DFT results

compound, symmetry, functional, result
monoclinic TlSbO2, C2/c, r2SCAN+rVV10, mass per unit volume 7.47 g/cm³; cohesion energy 3.93 eV/atom
triclinic GeAsH3Br4, P1, r2SCAN+D4, mass per unit volume 3.46 g/cm³
In3GaP4, P-43m, r2SCAN meta-GGA, mass per unit volume 4.60 g/cm³; energy above the convex hull of competing phases 19 meV/atom; cohesion energy 3.34 eV/atom
hexagonal YPt3B, P-6m2, r2SCAN meta-GGA, mass per unit volume 14.38 g/cm³; cohesion energy 6.34 eV/atom; electronic DOS g(E_F) 0.30 per eV per atom